The reaction HfCl4 → HfCl3* + Cl* at a full inhibitor layer of trimethoxy(propyl)silane (bound by Si(nPr)(OMe)3 → SiC6H15O3* + ½ H2; 1.9 per nm²) on bare Ru(0001) surface (10 Pa gas pressure, 1.57 nm² cell) was studied in transition-state theory on optB88-vdW//r²SCAN+rVV10 (remark: not checked against measurements; from a constrained structure, not a true saddle; the inhibitors move aside, over an unknown barrier; the top may be a constrained point on the way into the layer; with estimated vibrations), where its log10 of the site-normalized net reaction rate in s⁻¹ at 150 °C, with competing channels neglected equals 0.0, its log10 of the site-normalized net reaction rate in s⁻¹ at 250 °C, with competing channels neglected equals 0.1 and its log10 of the site-normalized net reaction rate in s⁻¹ at 350 °C, with competing channels neglected equals -0.4.